DFT results

When a rhombohedral MgPd4Sn2(0001) slab (R-3m) (14.5-Å-thick slab) is calculated with r2SCAN meta-GGA, the average DOS within approximately ±0.2 eV of the Fermi level is 0.468 states/eV per atom.
We ran r2SCAN+D3(BJ) on a neutral Zn monovacancy (V_{Zn}) (site 4 of 5) in monoclinic Cd5Zn5S8Se2 (Cm) (40-atom cell, chemical potentials of the pure elements) (remark: doubtful: it includes the strain energy of another functional's geometry) and found that its energy of formation is 4.13 eV.
When triclinic PtTeSe3S (P1) is calculated with r2SCAN+rVV10, the ΔHf is -0.17 eV atom⁻¹.
We ran r2SCAN+rVV10 on orthorhombic Pb2Sn2S3Te (Amm2) and found that its ΔHf is -0.56 eV atom⁻¹.
When an ultrathin sheet of monoclinic ZnPSeS2 (C2/m) (2 ML) is calculated with HSE06+D3, the avg. NN distance rNN is 2.159 Å, the height difference Δz between the highest and lowest atoms is 10.20 Å and the mean layer spacing is 6.755 Å.
When a hexagonal ZrCu2Ga(10-10) slab (P63/mmc) (10.8-Å-thick slab) is calculated with DFT-LDA, the average DOS within approximately ±0.2 eV of the Fermi level is 0.490 states/eV per atom.
When a neutral Nb-on-Te antisite in Nb3Te2 (I4/mmm) (25-atom cell, Te-rich) is calculated with vdW-DF3-opt1 (remark: doubtful: it includes the strain energy of another functional's geometry), the energy of formation is 3.09 eV.
When a monoclinic Au2CuSn3(100) slab (C2/m) (13.0-Å-thick slab) is calculated with HSE06 hybrid DFT, the computed E_gap is 0.00 eV.
We ran HSE06 hybrid DFT on the (001) surface of InCrO3 (Pnma) (7.7 Å film) (remark: not the ground state) and found that its avg. NN distance rNN is 1.977 Å, its slab thickness d between the centres of the outermost atoms is 6.800 Å and its minimum distance between any two atoms is 1.882 Å.
When tetragonal CaNi4Si2 (P42/mnm) is calculated with r2SCAN meta-GGA, the V/N is 13.2 Å³/atom.
We ran r2SCAN meta-GGA on monoclinic Ca2Bi2TeSe3Br2 (Cm) and found that its average distance between Se and its 4 nearest neighbours is 2.937 Å and its average distance between Te and its 4 nearest neighbours is 3.096 Å.
We ran HSE06 hybrid DFT on a neutral Ga monovacancy (V_{Ga}) (next to 6 Ga, 1 In and 3 Zn) in rhombohedral Zn6InGa8 (R-3) (30-atom cell, chemical potentials of the pure elements) (remark: doubtful: it includes the strain energy of another functional's geometry) and found that its energy of formation is -0.09 eV.
We ran r2SCAN meta-GGA on a neutral Pd monovacancy (V_{Pd}) in trigonal BaLaPd2Sb2 (P-3m1) (cell size N_atoms = 24) and found that its average outward displacement of the defect's nearest neighbors is -0.005 Å and its maximum change in position of a host atom is 0.030 Å.
When monoclinic Be2Mg4TeSe2S3 (Cm) is calculated with PET-OMAD-S (machine-learned potential), the aggregate shear-wave velocity VS is 2.435 km/s and the elastic-constant Debye temperature TD is 290.2 K.
When neutral Rh on the Sn site (Rh_{Sn}) in hexagonal Rh3Sn (P63/mmc) (cell size N_atoms = 24) is calculated with SCAN, the average DOS within approximately ±0.4 eV of the Fermi level is 0.964 states/eV per atom.
We ran r2SCAN meta-GGA on an orthorhombic Pt2Cu(001) slab (Cmcm) (7.7-Å-thick slab) and found that its average DOS within approximately ±0.2 eV of the Fermi level is 0.898 states/eV per atom.
When KBiSeTe (R3m) is calculated with HSE06 hybrid DFT, the ΔHf is -0.76 eV atom⁻¹.
We ran GGA-PBEsol on a substitutional P impurity at the Ge site (P_{Ge}) in cubic VCoGe (F-43m) (sublattice concentration 1/8) (remark: doubtful) and found that its ΔE_sub is -0.60 eV.
When monoclinic Mg5VO6 (C2/m) is calculated with r2SCAN+D3(BJ)-ATM, the CBM effective mass is 0.36 m_e.
We ran r2SCAN meta-GGA on the (110) surface of SrLaAgIn (F-43m) (5.5 Å film) and found that its work function φ is 2.92 eV.
When a neutral Ca monovacancy (V_{Ca}) in a sheet of CaPS3 (cell size N_atoms = 40) is calculated with r2SCAN meta-GGA, the height difference Δz between the highest and lowest atoms is 3.524 Å, the average outward displacement of the defect's nearest neighbors is 0.090 Å and the maximum change in position of a host atom is 0.288 Å.
We ran TM on a tetragonal CrNi5(110) slab (P4/mmm) (6.9-Å-thick slab) (remark: doubtful: it includes the strain energy of another functional's geometry) and found that its surface formation energy is 3.03 J/m².
When a neutral Ag vacancy (site 1 of 2) in Ag2PbSnCl6 (R3) (30-atom cell) is calculated with PBE0, the computed largest gap near EF is 2.317 eV, the computed energy separation between the highest filled and lowest empty states is 1.444 eV, the total magnetic moment per cell is 1 μB and the largest atomic spin magnetic moment is 0.280 μB.
We ran HSE06 hybrid DFT on a neutral Sn vacancy in Sn3PtS7Te (R3m) (24-atom cell, from the pure elements) and found that its energy of formation is 2.03 eV.
We ran GGA-PBEsol on monoclinic La3Pt2Si4 (C2/m) and found that its lowest Γ-point phonon frequency excluding acoustic modes (imaginary reported as negative) is 64.21 cm^-1.
We ran r2SCAN meta-GGA on monoclinic CoVO4 (C2/m) and found that its minimum distance between any two atoms is 1.638 Å.
When a trigonal TiCo2P2(11-20) slab (P-3m1) (7.2-Å-thick slab) is calculated with DFT-LDA, the computed E_gap is 0.00 eV.
We ran r2SCAN+SOC on the (010) surface of Mg3Ag2Ga9 (C2/m) (9.6 Å film) (remark: doubtful: it includes the strain energy of another functional's geometry) and found that its surface formation energy is 0.94 J/m².
When a neutral Tl monovacancy (V_{Tl}) in tetragonal RbTlClBr (P4/mmm) (32-atom cell, chemical potentials of the pure elements) is calculated with MS0 (remark: doubtful: it includes the strain energy of another functional's geometry), the energy of formation is 2.19 eV.
We ran r2SCAN meta-GGA on a substitutional Re impurity at the Sc site (Re_{Sc}) in rock-salt ScN (Fm-3m) (sublattice concentration 1/16) (remark: doubtful) and found that its largest atomic spin magnetic moment is 1.170 μB.
When a neutral Ta monovacancy (V_{Ta}) (site 5 of 8) in monoclinic Ta11Mo5 (Pm) (32-site supercell, μ_Ta at the Ta-rich limit) is calculated with GGA-PBEsol, the energy of formation is 3.04 eV.
When cubic Cs2AgRhF6 (Fm-3m) is calculated with SevenNet-l3i5 (machine-learned potential), the ΔHf is -2.05 eV atom⁻¹.